First-principles data

Formula; Space group; Functional; Result
monoclinic ScPd₂Au₂; C2/m, no. 12; r2SCAN; "unscreened intraband plasma energy 3.87 eV; smallest principal value of unscreened ħω_p 3.13 eV; position of the lowest plasmon resonance 10.06 eV; solar energy absorption of an opaque layer 45 %; VLT (10 nm film) 22 %; spectral extent of optical hyperbolicity 0.00 eV"
tetragonal Pd₁₂Cu₃Au; P4/mmm, no. 123; r2SCAN; "unscreened intraband plasma energy 5.90 eV; smallest principal value of unscreened ħω_p 5.68 eV; quasi-static Q_LSPR (−ε1/ε2) at 633 nm 0.71; solar energy absorption of an opaque layer 27 %; VLT (10 nm film) 24 %; spectral extent of optical hyperbolicity 0.00 eV"
monoclinic Sr₂CuGa; P2₁/m, no. 11; r2SCAN; "unscreened intraband plasma energy 2.38 eV; smallest principal value of unscreened ħω_p 1.27 eV; position of the lowest plasmon resonance 10.03 eV; quasi-static Q_LSPR (−ε1/ε2) at 633 nm 0.36; solar energy absorption of an opaque layer 44 %; VLT (10 nm film) 46 %"
orthorhombic Zr₂IrZn; Amm2, no. 38; r2SCAN; "unscreened intraband plasma energy 2.89 eV; smallest principal value of unscreened ħω_p 1.84 eV; position of the lowest plasmon resonance 15.10 eV; quasi-static Q_LSPR (−ε1/ε2) at 633 nm 0.16; solar energy absorption of an opaque layer 40 %; VLT (10 nm film) 24 %"
hexagonal Ti₆CuP₂; P-62m, no. 189; r2SCAN; "unscreened intraband plasma energy 3.01 eV; smallest principal value of unscreened ħω_p 1.95 eV; position of the lowest plasmon resonance 18.22 eV; solar energy absorption of an opaque layer 43 %; VLT (10 nm film) 22 %; spectral extent of optical hyperbolicity 0.00 eV"
hexagonal La₂ZnAl₃; P6₃/mmc, no. 194; r2SCAN; "unscreened intraband plasma energy 3.49 eV; smallest principal value of unscreened ħω_p 3.02 eV; position of the lowest plasmon resonance 12.76 eV; quasi-static Q_LSPR (−ε1/ε2) at 633 nm 0.03; solar energy absorption of an opaque layer 36 %; VLT (10 nm film) 14 %"
tetragonal La₂PtAuAl₆; P4mm, no. 99; r2SCAN; "unscreened intraband plasma energy 4.02 eV; smallest principal value of unscreened ħω_p 3.49 eV; position of the lowest plasmon resonance 13.41 eV; quasi-static Q_LSPR (−ε1/ε2) at 633 nm 0.22; solar energy absorption of an opaque layer 41 %; VLT (10 nm film) 24 %"
Mg3Ga2; Immm; r2SCAN; "unscreened intraband plasma energy 7.33 eV; smallest principal value of unscreened ħω_p 5.86 eV; position of the lowest plasmon resonance 12.71 eV; quasi-static Q_LSPR (−ε1/ε2) at 633 nm 0.05; solar energy absorption of an opaque layer 26 %; VLT (10 nm film) 9 %"
tetragonal TaNb₉; P4/mmm, no. 123; r2SCAN; "unscreened intraband plasma energy 8.36 eV; smallest principal value of unscreened ħω_p 7.99 eV; position of the lowest plasmon resonance 10.86 eV; quasi-static Q_LSPR (−ε1/ε2) at 633 nm 0.11; solar energy absorption of an opaque layer 31 %; VLT (10 nm film) 24 %"
tetragonal Ti₄Co₅Al; P4/mmm, no. 123; r2SCAN; "unscreened intraband plasma energy 3.83 eV; smallest principal value of unscreened ħω_p 3.21 eV; position of the lowest plasmon resonance 16.37 eV; solar energy absorption of an opaque layer 49 %; VLT (10 nm film) 19 %; spectral extent of optical hyperbolicity 0.00 eV"
tetragonal Ca₅In₄Al; P4/mmm, no. 123; r2SCAN; "unscreened intraband plasma energy 5.98 eV; smallest principal value of unscreened ħω_p 5.80 eV; position of the lowest plasmon resonance 10.76 eV; quasi-static Q_LSPR (−ε1/ε2) at 633 nm 0.80; solar energy absorption of an opaque layer 33 %; VLT (10 nm film) 36 %"
cubic Mg₃InN; Pm-3m, no. 221; r2SCAN; "unscreened intraband plasma energy 5.02 eV; position of the lowest plasmon resonance 12.04 eV; quasi-static Q_LSPR (−ε1/ε2) at 633 nm 1.1; solar energy absorption of an opaque layer 38 %; VLT (10 nm film) 47 %; average interband ε₂ between 800 and 2500 nm 28"